Simulation summary

AsGa5NP3 [Imm2], (100) surface plane, film thickness 5.6 Å by PBEsol -> surface energy per unit area 0.90 J/m²
ordered Na0.5Li0.5Cl [P4/mmm], (110) surface plane, film thickness 8.1 Å by PBEsol -> surface energy per unit area 0.14 J/m²
ordered W0.5Mo0.5 [Cmmm], (100) surface plane, film thickness 7.9 Å by PBEsol -> surface energy per unit area 4.06 J/m²
GaAl2N3 [P-3m1], (11-20) surface, 8.7 Å film by LDA (remark: doubtful: it includes the strain energy of another functional's geometry) -> surface energy per unit area 3.12 J/m²
ordered Sc0.5Ga0.5N [R-3m], (10-10) surface plane, film thickness 5.4 Å by PBEsol -> surface energy per unit area 1.62 J/m²
Cu3Au-type MnPt3, (111) surface plane, film thickness 6.7 Å by PBEsol -> surface energy per unit area 2.05 J/m²
titanium niobium carbide (TiNbC2) [R-3m], (11-20) surface plane, film thickness 6.2 Å by PBEsol -> surface energy per unit area 3.73 J/m²
molybdenum chromium boride (MoCrB2) [I41md], (110) surface plane, film thickness 4.3 Å by PBE (remark: doubtful) -> surface energy per unit area 2.78 J/m²
Cu-Zn compound CuZn [R-3m], (11-20) surface plane, film thickness 5.2 Å by PBEsol -> surface energy per unit area 1.93 J/m²
yttrium ruthenium silicide (YRu2Si2) [I4/mmm], (100) surface plane, film thickness 6.2 Å by PBEsol -> surface energy per unit area 2.46 J/m²
NbVO5 [Cm], (010) surface, 9.2 Å film by MACE-MPA-0+D3(BJ) (machine-learned potential) -> surface energy per unit area 0.75 J/m²
Pd4Se [P-421c], (001) surface, 11.3 Å film by LDA (remark: doubtful: it includes the strain energy of another functional's geometry) -> surface energy per unit area 1.59 J/m²
GePdPtSi [Pmc21], (010) surface plane, film thickness 12.3 Å by MACE-MPA-0 (machine-learned potential) -> surface energy per unit area 1.53 J/m²
L12 Ni3Pt, (111) surface plane, film thickness 4.2 Å by LDA (remark: doubtful: it includes the strain energy of another functional's geometry) -> surface energy per unit area 2.67 J/m²
magnesium mercury telluride (MgHg2Te3) [I-4m2], (100) surface plane, film thickness 4.6 Å by PBE+D3 (remark: doubtful: it includes the strain energy of another functional's geometry) -> surface energy per unit area 0.33 J/m²
indium gallium nitride (In2GaN3) [Cmc21], (100) surface plane, film thickness 10.4 Å by LDA (remark: doubtful: it includes the strain energy of another functional's geometry) -> surface energy per unit area 1.71 J/m²
BCTi2 [P21/m], (100) surface plane, film thickness 8.7 Å by CHGNet 0.3.0 (machine-learned potential) -> surface energy per unit area 1.45 J/m²
Mn-Zn-Al compound Mn2ZnAl [P4/mmm], (110) surface plane, film thickness 3.8 Å by PBEsol -> surface energy per unit area 2.03 J/m²
FeB-type titanium monosilicide, (010) surface plane, film thickness 5.4 Å by PBE (remark: doubtful: it includes the strain energy of another functional's geometry) -> surface energy per unit area 1.92 J/m²
ordered Ga0.5Al0.5P0.5As0.5 [P3m1], (11-20) surface plane, film thickness 7.9 Å by r²SCAN -> surface energy per unit area 0.76 J/m²
Pt-Pd-Cu compound PtPdCu2 [C2/m], (010) surface plane, film thickness 8.2 Å by SevenNet-l3i5 (machine-learned potential) -> surface energy per unit area 1.59 J/m²
C2SiTa [P63mc], (10-10) surface plane, film thickness 11.1 Å by MACE-MPA-0 (machine-learned potential) -> surface energy per unit area 1.41 J/m²
Sr2MgWO6 [I4/m], (100) surface, 5.6 Å film by MACE-MPA-0 (machine-learned potential) -> surface energy per unit area 1.12 J/m²
AlB2N3 [I-4m2], (100) surface plane, film thickness 8.1 Å by PBEsol -> surface energy per unit area 2.22 J/m²